Simulation summary

formula & space group & system & method & E$_{surf}$ [J/m2] \\
\hline
A15 V$_3$Ir & - & (110) slab, half a layer of V termination above V and Ir & r2SCAN & 3.37 \\
Ca$_2$Au$_3$GaAl$_4$ & P$\bar{4}$m2 & (112) slab, AuAl termination above Ca$_2$AuGaAl$_2$ & r2SCAN & 0.94 \\
Gd5Ru2O12 & C2/m & (100) surface, ending in 2 Gd over 2 O & r2SCAN & 1.57 \\
rock salt barium oxide & - & (110) slab, BaO termination above BaO & r2SCAN & 0.84 \\